DFT results

| compound | space group | theory | result |
|---|---|---|---|
| GaHf6Sb2 | #189 | r2SCAN | bulk modulus 128 GPa |
| AlMo2V | #40 | r2SCAN | mean Bader charge (V) 0.64 e; mean Bader charge (Mo) -0.71 e; mean Bader charge (Al) 0.79 e |